{"formula": "tetragonal Sn4CdTe5", "sg": "I4, #79", "case": "(110) surface, t_film = 13.9 Å", "xc": "hybrid DFT (HSE06)", "electron affinity [eV]": 4.04}